{"formula": "surface reaction CH2NH_ads → CH2_ads + NH_ads on NbSi2(10-12), Si termination", "xc": "rev-vdW-DF2", "remark": "the surface itself rearranges", "dTS(C-N), breaking bond [Å]": 2.01, "modulus of the imaginary harmonic frequency of the transition structure on a rigid slab [cm-1]": 484, "q_ads(TS), net Bader charge [e]": -1.41, "ΔE_ZPE‡ for the forward reaction [eV]": -0.11}